{"formula": "bare m-HfO2(-111) surface", "case": "C atom (in C9H21O3Ti; bonded to 3 H and C; one of 6 alike) of the adsorbed product of the step Ti(OiPr)4 → Ti(OiPr)3* + OiPr*, coverage 0.76 per nm²", "xc": "r²SCAN on r²SCAN+rVV10 geometries", "remark": "the product may have lower forms", "Bader charge of C (ground state) [e]": 0.07, "Bader charge of C (with the core hole, counting its charge) [e]": -1.09, "adsorbate's gain of Bader electrons with the core hole (which overstates the charge transfer)": 0.12, "range of the initial-state C 1s shifts over the like atoms (highest less lowest) [eV]": 0.36}
{"formula": "α-cristobalite SiO2(101) surface with 4.9 single silanol groups per nm²", "case": "C atom (in C2H5OSb; bonded to 2 H, O and C) of the adsorbed product of the step O-Sb(OEt)2* + H → O-Sb(OEt)* + EtOH (earlier: Sb(OEt)3 binds at O-H and loses OEt as EtOH), coverage 0.61 per nm²", "xc": "r²SCAN on r²SCAN+rVV10 geometries", "remark": "the product may have lower forms", "Bader charge of C (ground state) [e]": 0.60}